Q: What does BLYP give for monoclinic Pt$_4$RuIrSc$_6$ in C2/m, monoclinic (remark: doubtful: the cells may differ in a second way, such as a distortion that only some of them made, so their differences needn't come from the stated change)?
A: The electronic DOS in a window of about ±0.4 eV centered on the Fermi energy is 0.572 states/eV per atom.

Task: estimate the optB88-vdW result for monoclinic strontium monogermanide (SrGe) in P2$_1$/m, monoclinic.
Answer: electronic DOS in a window of about ±0.4 eV centered on the Fermi energy 0.421 states/eV per atom

Q: What does r2SCAN give for trigonal Ru$_9$Mo$_2$Nb in P-3m1, trigonal?
A: The electronic DOS in a window of about ±0.4 eV centered on the Fermi energy is 0.957 states/eV per atom, the largest normal-mode wavenumber at the simulation cell's Brillouin-zone center is 227.4 cm⁻¹ and the mixing energy relative to NbRu$_3$ and MoRu$_3$ in the Pm-3m structure is -3.444 meV per atom.

Task: estimate the r²SCAN+SOC result for tetragonal AgCu$_3$Mg$_4$Ba$_4$ in I4mm, tetragonal.
Answer: electronic DOS in a window of about ±0.4 eV centered on the Fermi energy 0.707 states/eV per atom

Q: What does HSE06 give for Ba2Cd2Cu4ZnHg in C222?
A: The electronic DOS in a window of about ±0.4 eV centered on the Fermi energy is 0.453 states/eV per atom, the Hill-averaged shear modulus G$_H$ is 13.52 GPa, the Young's modulus (Voigt–Reuss–Hill average) is 36.70 GPa, the largest normal-mode wavenumber at the simulation cell's Brillouin-zone center is 149.1 cm⁻¹, the Poisson's ratio ν$_H$ in the Hill approximation is 0.357 and the isotropic aggregate V$_P$ is 2.900 km s⁻¹.

Q: What does r2SCAN give for monoclinic Zr$_3$C in C2/m, monoclinic?
A: The electronic DOS in a window of about ±0.4 eV centered on the Fermi energy is 0.788 states/eV per atom.

Q: What does AM05 give for HfMoGe in Pnma (+4.5% biaxial strain in the (100) plane, other dimensions held)?
A: The electronic DOS in a window of about ±0.4 eV centered on the Fermi energy is 0.544 states/eV per atom.

Q: What does r²SCAN+rVV10 give for tetragonal CrTiC in P4/nmm, tetragonal?
A: The electronic DOS in a window of about ±0.4 eV centered on the Fermi energy is 0.317 states/eV per atom.

Q: What does r2SCAN give for orthorhombic RhZrSi in Pnma, orthorhombic?
A: The electronic DOS in a window of about ±0.4 eV centered on the Fermi energy is 0.607 states/eV per atom, the Hill-averaged shear modulus G$_H$ is 104.1 GPa, the Young's modulus (Voigt–Reuss–Hill average) is 264.5 GPa, the Poisson's ratio ν$_H$ in the Hill approximation is 0.270, the isotropic aggregate V$_P$ is 6.558 km s⁻¹ and the transverse wave speed c$_T$ in a polycrystalline solid is 3.682 km s⁻¹.

Q: What does HISS give for cubic AuAgTi$_6$ in Pm-3, cubic?
A: The electronic DOS in a window of about ±0.4 eV centered on the Fermi energy is 0.655 states/eV per atom, the Hill-averaged shear modulus G$_H$ is 60.99 GPa, the Young's modulus (Voigt–Reuss–Hill average) is 160.9 GPa, the largest normal-mode wavenumber at the simulation cell's Brillouin-zone center is 317.6 cm⁻¹, the mixing energy relative to Ti$_3$Au and Ti$_3$Ag in the Pm-3n structure is 1.547 meV per atom and the Poisson's ratio ν$_H$ in the Hill approximation is 0.319.

Q: What does r2SCAN give for Ba4In3Ga3Si2 in Imm2?
A: The electronic DOS in a window of about ±0.4 eV centered on the Fermi energy is 0.478 states/eV per atom and the largest normal-mode wavenumber at the simulation cell's Brillouin-zone center is 300.8 cm⁻¹.

Q: What does r2SCAN give for tetragonal Zr$_2$Ge in I4/mcm, tetragonal?
A: The electronic DOS in a window of about ±0.4 eV centered on the Fermi energy is 0.486 states/eV per atom and the largest normal-mode wavenumber at the simulation cell's Brillouin-zone center is 255.1 cm⁻¹.